the study of adsorption in BEEF-vdW (on RPBE's structures) gives the (103) surface plane of CuSn2As3 (I-4m2) a Bayesian error estimate for the OH adsorption energy (BEEF-vdW) of 0.11 eV.
the study of adsorption in BEEF-vdW (on RPBE's structures) predicts that the (111) surface plane of Pt6GaO8 (Fm-3m) (slab: large) has a Bayesian error estimate for the OH adsorption energy (BEEF-vdW) of 0.14 eV.
the study of adsorption in BEEF-vdW (on RPBE's structures) predicts that the (100) surface plane of Ni4Al3Si (P21) has a Bayesian error estimate for the OH adsorption energy (BEEF-vdW) of 0.21 eV, a standard deviation of the chlorine adsorption energy over the BEEF-vdW ensemble of 0.14 eV and a BEEF-vdW ensemble uncertainty in the adsorption energy difference between Cl and OH of 0.09 eV.